First-principles data

tetragonal Sc$_{5}$Co$_{4}$Fe (space group P4/mmm); r2SCAN; lowest optical-branch frequency at the BZ center (negative for an imaginary mode) 67.82 cm^-1